DFT results

Compound & System & Theory & Shortest interfacial H–Rh bond, adsorbate H to surface Rh [angstrom] \\
\hline
atomic H on mixed-terminated (Al/Rh) RhAl(110) precovered with 3.0 N(CH3)2 species per nm² & surface cell area 1.01 nm² & rev-vdW-DF2 & 1.63 \\